First-principles data

At the r²SCAN+rVV10 level, the band of the free N-H stretch of weakly hydrogen-bonded NH2 bonded to Hf and Si (one mode per cell) at the reacting site before the step N-HfCl3* + NH3 → N-HfCl2(NH2)* + HCl (earlier: HfCl4 binds at N-H and loses Cl as HCl) on β-phase Si3N4 (0001) surface with areal densities of 6.0 NH2/nm² and 6.0 NH/nm² (1.5 nm² cell) (remark: such values missed their lab check in r2SCAN+rVV10; rough for a hydrogen-bonded group) shows an anharmonic wavenumber (Morse estimate) of 3312 cm-1.